Simulation summary

Co grain-boundary diffusion in the (10-12)[1-210] symmetric tilt GB of HCP Ru by RPBE (remark: the same calculation in r2SCAN missed its lab check; may depend on the cell's width) => migration energy of the Co interstitial or interstitialcy along [10-1-1] 2.40 eV